DFT results

Compound & Symmetry & Case & Method & Remark & Result \\
\hline
IGZO & P2/m, #10 & V_In–V_O, Ga and Zn ordered in rows, charge -1, on the O site with 1 Zn at 1.98 Å and 3 In at 2.15 to 2.17 Å and the In site with 6 O at 2.15 to 2.21 Å, atom: O with 1 Zn at 1.88 Å and 2 In at 2.06 Å, 2.4 Å from the defect & r²SCAN ΔSCF & such values missed their lab check & core-level O 1s binding-energy shift (relative to the same site in the perfect crystal) -1.41 eV; core-level O 1s binding-energy shift (relative to the mean over O's sites in the perfect crystal) -1.65 eV; initial-state part of the O 1s shift (relative to the same site in the perfect crystal) -1.54 eV; final-state (screening) part of the O 1s shift (relative to the same site in the perfect crystal) 0.13 eV \\
amorphous In-Ga-Zn oxide (In:Ga:Zn = 1:1:2) & - & O atom (of a hydroxyl; neighbours Zn at 1.96 Å (which has 4 O), In at 2.13 Å (5 O); H at 0.979 Å; 0.98 Å from the defect) at interstitial H (charge +1; as a hydroxyl; nearest metals Zn at 2.3 Å, In at 2.5 Å, Zn at 2.6 Å, In at 2.7 Å and Zn at 3.2 Å) & LAK ΔSCF on r²SCAN geometries & a learned potential made the glass; without the cell's charged background, about 0.2 eV higher per unit of positive charge & core-level O 1s binding-energy shift (relative to its element's mean in the defect-free film) 0.96 eV \\
OH-terminated m-HfO2(-111) (terminal OH: 2.3 nm⁻², bridging OH: 2.3 nm⁻²) & - & O atom (in ClOS; bonded to S, and to Hf of the surface) of reacted SOCl2 (split into ClOS (on Hf and O) and Cl (on Hf)), coverage 0.76 per nm² & PBEsol ΔSCF on r²SCAN+rVV10 geometries & not checked against measurements; other products may be lower & core-level O 1s binding-energy shift (relative to O bonded to S in gaseous SOCl2) -1.36 eV \\
amorphous InZnO_x (In/Zn = 2/1) & - & O atom (neighbours Zn at 1.96 Å (which has 4 O), In at 2.12 Å (4 O), In at 2.19 Å (6 O), In at 2.56 Å (6 O); 2.78 Å from the defect) at an O vacancy holding one H (charge +1; as H on metal; the missing O was bonded to 3 In; nearest metals In at 1.8 Å, In at 2.1 Å, In at 3.5 Å, In at 3.6 Å and In at 3.6 Å) & HSE06 ΔSCF on r²SCAN geometries & not checked against measurements; a learned potential made the glass; includes a lasting rearrangement of the glass; without the cell's charged background, about 0.2 eV higher per unit of positive charge & core-level O 1s binding-energy shift (relative to its element's mean in the defect-free film) -0.06 eV \\
amorphous indium gallium zinc oxide with an atomic ratio of In:Ga:Zn = 2:1:3 & - & O atom (neighbours Ga at 1.89 Å (which has 4 O), In at 2.14 Å (5 O), In at 2.24 Å (5 O), In at 2.32 Å (5 O); 2.71 Å from the defect) at interstitial H (charge -1; as H on metal; nearest metals Ga at 1.7 Å, Zn at 2.0 Å, Zn at 2.4 Å, Zn at 2.8 Å and Zn at 3.2 Å) & r²SCAN ΔSCF & not checked against measurements; a learned potential made the glass; usually not the lowest form at this charge; without the cell's charged background, about 0.2 eV higher per unit of positive charge & core-level O 1s binding-energy shift (relative to its element's mean in the defect-free film) -0.23 eV \\
As-terminated In0.5Ga0.5As(001)/Al2O3 heterostructure & - & O atom (bonded to 2 Al at 1.71 to 1.76 Å with an angle of 150°; 2.1 Å into the amorphous Al2O3 from the interface) in a stack & PBEsol ΔSCF on HSE06 geometries & atoms' shifts narrowly missed their lab check; one small model of the interface; the alloy is an ordered stand-in & core-level O 1s binding-energy shift (relative to the mean line inside the amorphous Al2O3) -1.67 eV; initial-state part of the O 1s shift (relative to the mean line inside the amorphous Al2O3) -1.15 eV; final-state (screening) part of the O 1s shift (relative to the mean line inside the amorphous Al2O3) -0.52 eV \\
amorphous Al2O3/amorphous InGaZnO4 heterostructure & - & O atom (bonded to 1 Ga at 1.91 Å, 2 Zn at 2.02 to 2.27 Å and 1 In at 2.25 Å; 2.4 Å from the defect's centre; 5.1 Å into the amorphous InGaZnO4 from the interface) at an O vacancy (charge 0; 6.4 Å into the amorphous InGaZnO4 from the interface) in a stack & HSE06 ΔSCF & atoms' shifts narrowly missed their lab check; one small model of the interface & core-level O 1s binding-energy shift (relative to the mean line inside the amorphous InGaZnO4 without the defect) 0.22 eV \\
(101) face of alpha-cristobalite SiO2 carrying 4.9 hydroxyls per square nanometre as single silanols & - & O atom (in C9H17N2O3Zr; bonded to H and O; accepting an H bond from O, donating an H bond to O) of the adsorbed product of the step O-Zr(C5H5)(NMe2)2* + O3 → O-Zr(C5H5)(NMe2)(NMeCH2-OOOH)* (earlier: ZrCp(NMe2)3 binds at O-H and loses NMe2 as HNMe2), coverage 0.61 per nm² & r²SCAN ΔSCF on r²SCAN+rVV10 geometries & not checked against measurements; the product may have lower forms; less sure, as electrons probably drifted into a level that the hole pulls down & core-level O 1s binding-energy shift (relative to O bonded to O in gaseous O3) -2.61 eV; final-state (screening) part of the O 1s shift (relative to O bonded to O in gaseous O3) -1.49 eV \\
NH2/NH-terminated β-Si3N4(0001) with 6.0 NH2 nm⁻² and 6.0 NH nm⁻² & - & O atom (in C13H17HfO; bonded to C and Hf; accepting an H bond from N) of the adsorbed product of the step N-H* + Hf(MeCp)2Me(OMe) → N-Hf(MeCp)2(OMe)* + CH4, coverage 0.67 per nm² & PBEsol ΔSCF on r²SCAN+rVV10 geometries & not checked against measurements; the product may have lower forms & core-level O 1s binding-energy shift (relative to O bonded to C and Hf in gaseous Hf(MeCp)2Me(OMe)) -0.90 eV \\
HfO2/GaAs(110) & - & O atom (bonded to 4 Hf at 2.17 to 2.25 Å; 4.8 Å into the amorphous HfO2 from the interface) in a stack & HSE06 ΔSCF & atoms' shifts narrowly missed their lab check; one small model of the interface & core-level O 1s binding-energy shift (relative to the mean line inside the amorphous HfO2) 0.14 eV \\
hydroxylated β-Ga2O3(010), with 5.8 terminal OH and 5.8 bridging OH per nm² & - & O atom (in GaHO; bonded to H and Ga) of the adsorbed product of the step (O)2GaEt* + H2O → (O)2Ga(OH)* + C2H6 (earlier: GaEt3 binds at O-H and loses Et as C2H6, then the grafted group loses Et as C2H6 to another O-H), coverage 0.73 per nm² & r²SCAN ΔSCF on r²SCAN+rVV10 geometries & not checked against measurements; the product may have lower forms & core-level O 1s binding-energy shift (relative to O bonded to 2 H in gaseous H2O) -3.77 eV; initial-state part of the O 1s shift (relative to O bonded to 2 H in gaseous H2O) -1.14 eV; final-state (screening) part of the O 1s shift (relative to O bonded to 2 H in gaseous H2O) -2.63 eV \\
amorphous In-Zn oxide (In:Zn = 1:3) & - & O atom (of a hydroxyl; neighbours Zn at 1.97 Å (which has 4 O), Zn at 2.17 Å (5 O), Zn at 2.37 Å (5 O); H at 0.985 Å; 0.98 Å from the defect) at interstitial H (charge -1; as a hydroxyl; nearest metals Zn at 2.3 Å, Zn at 2.4 Å, Zn at 2.5 Å, Zn at 2.7 Å and Zn at 2.9 Å) & LAK ΔSCF on r²SCAN geometries & a learned potential made the glass; it may ionize in a larger cell; metals trap two of the electrons, and in HSE06 such forms are almost never as stable as charge +1; includes a lasting rearrangement of the glass; without the cell's charged background, about 0.2 eV higher per unit of positive charge & core-level O 1s binding-energy shift (relative to its element's mean in the defect-free film) 0.25 eV \\
amorphous InZnO_x (In/Zn = 1/1) & - & O atom (neighbours In at 2.01 Å (which has 5 O), Zn at 2.08 Å (4 O), In at 2.12 Å (6 O), In at 2.38 Å (6 O)), defect-free, quenched sample 2 & r²SCAN ΔSCF & not checked against measurements; a learned potential made the glass & core-level O 1s binding-energy shift (relative to its element's mean in the defect-free film) -0.11 eV \\
amorphous GaZnO_x (Ga/Zn = 5/1) & - & O atom (of a hydroxyl; neighbours Ga at 1.92 Å (which has 4 O), Ga at 2.17 Å (4 O); H at 0.974 Å; 0.97 Å from the defect) at interstitial H (charge -1; as a hydroxyl; nearest metals Ga at 2.3 Å, Zn at 2.4 Å, Ga at 2.5 Å, Ga at 2.6 Å and Ga at 2.7 Å) & HSE06 ΔSCF on r²SCAN geometries & a learned potential made the glass; metals trap two of the electrons, and in HSE06 such forms are almost never as stable as charge +1; includes a lasting rearrangement of the glass; without the cell's charged background, about 0.2 eV higher per unit of positive charge & core-level O 1s binding-energy shift (relative to its element's mean in the defect-free film) 1.58 eV \\
α-stannous oxide & P4/nmm, #129 & V_O–V_Sn, charge 0, atom: O with 3 Sn at 2.09 to 2.13 Å, 2.5 Å from the defect & HSE06 ΔSCF on r²SCAN geometries & such values missed their lab check & core-level O 1s binding-energy shift (relative to the perfect crystal) -0.37 eV \\
monoclinic ZrO2(010) between TiN(001) electrodes with 5.5 more O per nm² & - & O atom (bonded to 1 Ti at 1.93 Å and 2 Zr at 2.04 to 2.17 Å; 1.9 Å into the monoclinic ZrO2(010) from the electrode's outer plane) in a stack & r²SCAN ΔSCF & atoms' shifts narrowly missed their lab check; one small model of the interface; the shift's zero is unsure by a few tenths of an eV & core-level O 1s binding-energy shift (relative to the mean line 3 to 5.5 Å from the metal in the monoclinic ZrO2(010)) -0.43 eV \\
amorphous InGaO_x (In/Ga = 3/1) & - & O atom (of a hydroxyl; neighbours In at 2.22 Å (which has 6 O), In at 2.26 Å (6 O), In at 2.60 Å (7 O); H at 0.975 Å; 0.97 Å from the defect) at interstitial H (charge +1; as a hydroxyl; nearest metals In at 2.6 Å, In at 2.7 Å, In at 2.8 Å, Ga at 2.9 Å and In at 3.5 Å) & r²SCAN ΔSCF & a learned potential made the glass; without the cell's charged background, about 0.2 eV higher per unit of positive charge & core-level O 1s binding-energy shift (relative to its element's mean in the defect-free film) 1.54 eV \\
amorphous indium gallium zinc oxide with an atomic ratio of In:Ga:Zn = 1:4:1 & - & O atom (neighbours Ga at 1.86 Å (which has 5 O), Ga at 1.93 Å (4 O), Ga at 1.99 Å (4 O), Zn at 2.38 Å (5 O); 2.2 Å from the defect) at an O vacancy holding one H (charge +1; as H on metal; the missing O was bonded to 3 Ga; nearest metals Ga at 1.8 Å, Ga at 2.0 Å, Ga at 2.2 Å, Ga at 3.1 Å and Zn at 3.1 Å) & HSE06 ΔSCF on r²SCAN geometries & not checked against measurements; a learned potential made the glass; without the cell's charged background, about 0.2 eV higher per unit of positive charge & core-level O 1s binding-energy shift (relative to its element's mean in the defect-free film) 1.04 eV \\
amorphous In-Ga-Zn oxide (In:Ga:Zn = 1:1:4) & - & O atom (of a hydroxyl; neighbours Ga at 1.90 Å (which has 4 O), Zn at 2.04 Å (4 O); H at 0.981 Å; 0.98 Å from the defect) at interstitial H (charge +1; as a hydroxyl; nearest metals Ga at 2.4 Å, Zn at 2.6 Å, In at 2.6 Å, Ga at 3.1 Å and Ga at 3.5 Å) & HSE06 ΔSCF on r²SCAN geometries & a learned potential made the glass; without the cell's charged background, about 0.2 eV higher per unit of positive charge & core-level O 1s binding-energy shift (relative to its element's mean in the defect-free film) 2.00 eV \\
zirconium orthosilicate & I41/amd, #141 & H_i defect, charge +1, atom: O with 1 H at 1.00 Å, 1 Si at 1.71 Å and 2 Zr at 2.32 to 2.49 Å, 1.0 Å from the defect & r²SCAN ΔSCF & such values missed their lab check & core-level O 1s binding-energy shift (relative to the perfect crystal) 2.80 eV; initial-state part of the O 1s shift (relative to the perfect crystal) 2.28 eV; final-state (screening) part of the O 1s shift (relative to the perfect crystal) 0.52 eV \\
hydroxylated hexagonal La2O3(0001), with 10.0 OH per nm² & - & surface O atom (bonded to H and 2 La, and to Hf of the adsorbate; level with the adsorbate-free surface's top heavy atom) beside the adsorbed product of the step O-H* + O-Hf(NEtMe)3* → (O)2Hf(NEtMe)2* + HNEtMe (earlier: Hf(NEtMe)4 binds at O-H and loses NEtMe as HNEtMe), coverage 0.83 per nm² & HSE06 ΔSCF on r²SCAN+rVV10 geometries & its lab check passed, but had no case like this; one of several forms of this termination; the surface is metastable, as it has a lower form; the substrate's O line converged slowly; the product may have lower forms; a little less sure, as it converged slowly & core-level O 1s binding-energy shift (relative to the substrate's own line) 2.88 eV \\
Ru(0001) surface with a 1/4 ML p(2×2) oxygen adlayer in hcp hollow sites & - & O atom (bonded to H and C; donating an H bond to O) of intact adsorbed CF3COOH, coverage 0.99 per nm² & PBEsol ΔSCF on r²SCAN+rVV10 geometries & not checked against measurements & core-level O 1s binding-energy shift (relative to O bonded to H and C in gaseous CF3COOH, after adding the adsorbate-free surface's work function) -2.84 eV \\
amorphous Al2O3 with a surface OH density of 7.2 nm⁻² & - & O atom (bonded to Mo) of intact adsorbed MoOCl4, coverage 0.90 per nm² & HSE06 ΔSCF on r²SCAN+rVV10 geometries & not checked against measurements; one small patch, and a learned potential made the glass; the surface is metastable, as it has a lower form; less sure, as electrons probably drifted into a level that the hole pulls down & core-level O 1s binding-energy shift (relative to O bonded to Mo in gaseous MoOCl4) -1.99 eV \\
amorphous HfO2 on monolayer MoS2 & - & O atom (bonded to 2 Hf at 1.92 to 1.97 Å with an angle of 136°; 6.6 Å into the amorphous HfO2 from the interface) in a stack & PBEsol ΔSCF on HSE06+D3(BJ) geometries & atoms' shifts narrowly missed their lab check; one small model of the interface & core-level O 1s binding-energy shift (relative to the mean line inside the amorphous HfO2) -0.50 eV; initial-state part of the O 1s shift (relative to the mean line inside the amorphous HfO2) -0.45 eV; final-state (screening) part of the O 1s shift (relative to the mean line inside the amorphous HfO2) -0.05 eV \\
amorphous indium gallium zinc oxide with an atomic ratio of In:Ga:Zn = 5:1:6 & - & O atom (of a hydroxyl; neighbours Zn at 2.09 Å (which has 4 O), In at 2.32 Å (6 O), In at 2.39 Å (5 O); H at 0.968 Å; 0.97 Å from the defect) at interstitial H (charge +1; as a hydroxyl; nearest metals Zn at 2.6 Å, In at 2.7 Å, In at 2.7 Å, In at 2.9 Å and Zn at 2.9 Å) & LAK ΔSCF on r²SCAN geometries & a learned potential made the glass; without the cell's charged background, about 0.2 eV higher per unit of positive charge & core-level O 1s binding-energy shift (relative to its element's mean in the defect-free film) 2.13 eV \\
amorphous HfO2 on amorphous SiO2 & - & O atom (bonded to 1 Si at 1.64 Å and 2 Hf at 2.19 to 2.22 Å; 4.5 Å from the defect's centre; 0.9 Å into the amorphous HfO2 from the interface) at an O vacancy (charge 0; 3.1 Å into the amorphous SiO2 from the interface) in a stack & r²SCAN ΔSCF on HSE06 geometries & atoms' shifts narrowly missed their lab check; one small model of the interface & core-level O 1s binding-energy shift (relative to the same atom without the defect) -0.03 eV \\
β-phase Ga2O3(010) with an amorphous SiO2 overlayer & - & O atom (bonded to 3 Ga at 1.84 to 1.93 Å; 5.5 Å into the β-Ga2O3 from the interface) in a stack & HSE06 ΔSCF & atoms' shifts narrowly missed their lab check; one small model of the interface & core-level O 1s binding-energy shift (relative to the mean line inside the β-Ga2O3) -0.24 eV \\
amorphous In-Ga-Zn oxide (In:Ga:Zn = 3:1:2) & - & O atom (neighbours Zn at 1.94 Å (which has 4 O), In at 2.08 Å (5 O), In at 2.13 Å (5 O); 2.63 Å from the defect) at an O vacancy holding two H (charge 0; as two H on metals; the missing O was bonded to 4 In; nearest metals In at 1.9 Å, In at 2.2 Å, In at 2.4 Å, In at 2.4 Å and Ga at 3.4 Å) & r²SCAN ΔSCF & not checked against measurements; a learned potential made the glass & core-level O 1s binding-energy shift (relative to its element's mean in the defect-free film) -0.64 eV \\
bare TiN(100) & - & O atom (bonded to S) of intact adsorbed MeSO3H, coverage 0.86 per nm² & r²SCAN ΔSCF on r²SCAN+rVV10 geometries & not checked against measurements; at best metastable, as a reacted form is lower; the hole is probably overscreened in this small cell; a charge-transfer final state, so the main line may lie higher & core-level O 1s binding-energy shift (relative to O bonded to S in gaseous MeSO3H, after adding the adsorbate-free surface's work function) -1.67 eV; final-state (screening) part of the O 1s shift (relative to O bonded to S in gaseous MeSO3H, after adding the adsorbate-free surface's work function) -2.51 eV \\
uncovered (111) face of copper & - & O atom (bonded to H and C) of intact adsorbed ethylene glycol, coverage 1.14 per nm² & r²SCAN ΔSCF on r²SCAN+rVV10 geometries & not checked against measurements & core-level O 1s binding-energy shift (relative to O bonded to H and C in gaseous glycol, 1.43 Å from its heavy neighbour, after adding the adsorbate-free surface's work function) -1.77 eV; initial-state part of the O 1s shift (relative to O bonded to H and C in gaseous glycol, 1.43 Å from its heavy neighbour, after adding the adsorbate-free surface's work function) 0.81 eV; final-state (screening) part of the O 1s shift (relative to O bonded to H and C in gaseous glycol, 1.43 Å from its heavy neighbour, after adding the adsorbate-free surface's work function) -2.58 eV \\
orthorhombic Hf0.5Zr0.5O2(100)/amorphous SiO2 stack & - & O atom (bonded to 2 Hf at 2.05 to 2.13 Å and 1 Zr at 2.13 Å; 2.7 Å from the defect's centre; 5.6 Å into the orthorhombic Hf0.5Zr0.5O2 from the interface) at an O vacancy (charge 0; 3.0 Å into the orthorhombic Hf0.5Zr0.5O2 from the interface) in a stack & HSE06 ΔSCF & atoms' shifts narrowly missed their lab check; one small model of the interface; the alloy is an ordered stand-in & core-level O 1s binding-energy shift (relative to the same atom without the defect) -0.02 eV \\
a-SiO2/a-InGaZnO4 stack (model 2) & - & O atom (bonded to 2 Ga at 1.92 to 2.06 Å, 1 Zn at 1.98 Å and 1 In at 2.22 Å; 5.9 Å into the amorphous InGaZnO4 from the interface) in a stack & r²SCAN ΔSCF on HSE06 geometries & atoms' shifts narrowly missed their lab check; one small model of the interface & core-level O 1s binding-energy shift (relative to the mean line inside the amorphous InGaZnO4) 0.31 eV \\